{"formula": "2H-WSe₂", "case": "Mo–P complex (MoW–PSe), 2H polytype, at the measured lattice, charge 0, Cs symmetry, local vibrational mode: the 2nd highest of 3, mainly a stretch of W-P", "xc": "hybrid DFT (HSE06)", "ω_harm [cm^-1]": 364}
{"formula": "4H-SiC", "sg": "P6₃mc, No. 186", "case": "Mg–F complex (Mg(Si)–Fᵢ), 4H polytype, charge -1, C1 but nearly Cs symmetry, local vibrational mode: the highest of 6 found about its light atoms, mainly a stretch of C-F", "xc": "PBEsol at r2SCAN's lattice", "remark": "the structure changed as it relaxed; further local modes may be missing", "ω_harm [cm^-1]": 996}
{"formula": "bare Rh(111)", "case": "band of the umbrella of CH3 bonded to N (2 modes per cell) at the reacting site before the step NMe2* + H* → HNMe2 (earlier: HNMe2 dissociates at a bond to H), 1.0 nm² cell", "xc": "rev-vdW-DF2", "remark": "such values missed their lab check in r2SCAN+rVV10", "intensity-weighted average harmonic wavenumber [cm^-1]": 1396}
{"formula": "bare α-Al2O3(0001)", "case": "band of the Hf-Cl stretch of Cl bonded to Hf (mixed with the motion of the slab's own bonds; 2 modes per cell) at the reacting site after the step HfCl4 → HfCl3* + Cl*, 1.4 nm² cell", "xc": "rev-vdW-DF2", "remark": "such values missed their lab check in r2SCAN+rVV10; other bonds also changed, which the equation doesn't show; the product may have lower forms; less sure, as it couples to atoms that were held", "intensity-weighted average harmonic wavenumber [cm^-1]": 377}
{"formula": "amorphous SiO₂ surface model (OH coverage = 4.1 nm⁻²)", "case": "band of the O-H stretch of hydrogen-bonded OH bonded to Si (the 3rd highest in wavenumber of 3 such; one mode per cell) at the reacting site after the step O-H* + SiMe3(NEt2) → O-SiMe2(NEt2)* + CH4, 1.5 nm² cell", "xc": "rev-vdW-DF2", "remark": "such values missed their lab check in r2SCAN+rVV10; one small patch, and a learned potential made the glass; the product may have lower forms", "harmonic vibrational wavenumber ν̃ [cm^-1]": 2609}
{"formula": "hydroxylated monoclinic HfO2(-111), with 2.3 terminal OH and 2.3 bridging OH per nm²", "case": "band of the Hf-F stretch of F bonded to Hf and Mo (3 modes per cell) at the reacting site after the step O-H* + MoF6 → O-MoF5* + HF, 1.3 nm² cell", "xc": "rev-vdW-DF2", "remark": "such values missed their lab check in r2SCAN+rVV10; other bonds also changed, which the equation doesn't show; the product may have lower forms; less sure, as it couples to atoms that were held", "intensity-weighted average harmonic wavenumber [cm^-1]": 454}
{"formula": "(0001)-oriented β-Si₃N₄ with 6.0 NH₂ and 6.0 NH surface species per nm²", "case": "band of the rock of CH3 bonded to Si (mixed with the Si-N stretch of NH2 bonded to Si; the highest in wavenumber of 3 such; 3 modes per cell) at the reacting site after the step N-H* + SiMe3Cl → N-SiMe3* + HCl, 1.5 nm² cell", "xc": "r2SCAN+rVV10", "remark": "such values missed their lab check in r2SCAN+rVV10; the product may have lower forms", "intensity-weighted average harmonic wavenumber [cm^-1]": 857, "ω_harm (D in place of H) [cm^-1]": 756}
{"formula": "amorphous InGaZnO4 with 6.9 OH per nm²", "case": "band of the bend of OH bonded to two Zn (the higher in wavenumber of 2 such; one mode per cell) at the reacting site after the step O-H* + O-WF5* → (O)2WF4* + HF (earlier: WF6 binds at O-H and loses F as HF), 1.2 nm² cell", "xc": "DFT (PBEsol)", "remark": "such values missed their lab check in r2SCAN+rVV10; one small patch, and a learned potential made the glass; the product may have lower forms", "harmonic vibrational wavenumber ν̃ [cm^-1]": 951}